formula	system	theory	remark	result
SiCl2I2 on Co/Si-terminated CoSi2(110)	-	RPBE//rev-vdW-DF2	the same calculation in rev-vdW-DF2 missed its lab check	adsorption energy E_ads (negative = bound) 0.08 eV; reaction energy of formation from gaseous HCl, SiH4, HI and H2 -2.42 eV
hydroxylated m-HfO2(-111) with 2.3 terminal OH, 2.3 bridging OH and 2.3 H2O per nm²	C atom (bonded to 3 H and C) of intact adsorbed EtSH, coverage 0.76 per nm²	r2SCAN+rVV10	-	length of the C–H bond 1.09 Å; r(C-C) 1.51 Å; height relative to the topmost heavy atom of the surface before adsorption 1.5 Å